Calculated properties

[HSE06@PBE] tetragonal In₂PAs (I4̄2d), (110)-oriented surface, 6.3 Å film: electron affinity = 4.37 eV
[DFT-PBEsol] tetragonal RbTlO (P4/nmm), (100)-oriented surface, 7.6 Å film: electron affinity = 2.85 eV
[DFT-PBE] wurtzite HgSe, (112̄0)-oriented surface, 8.9 Å film: electron affinity = 4.66 eV
[HSE06@PBE] monoclinic NaSb (P2₁/c), (001)-oriented surface, 5.6 Å film: electron affinity = 2.27 eV
[DFT-PBEsol] BSb (F-43m), (110) surface, 7.5 Å film: electron affinity = 4.61 eV
[r2SCAN+D4] trigonal Mg₃ZnO₄ (P3m1), (112̄0)-oriented surface, 6.6 Å film: electron affinity = 2.89 eV
[DFT-PBEsol] Ga2AlAs3 (Imm2), (100) surface, 8.1 Å film: electron affinity = 4.15 eV
[DFT-PBE] Pb5S4Te (C2/m), (010) surface, 6.5 Å film: electron affinity = 4.26 eV
[MS2] AlN, (101̄0)-oriented surface, 10.9 Å film: electron affinity = 2.87 eV; vs expt.: AlN (wurtzite, P63mc): electron affinity 1.9 eV (298 K)
[SCAN] 24H-CdI₂ (P3m1), sheet, 2 layers: electron affinity = 3.86 eV
[DFT-PBEsol] fergusonite YNbO4 (C2/c), (010) surface, 5.5 Å film: electron affinity = 3.09 eV
[DFT (LDA)] fluorite-type BaCl₂, (111)-oriented surface, 4.3 Å film: electron affinity = 2.24 eV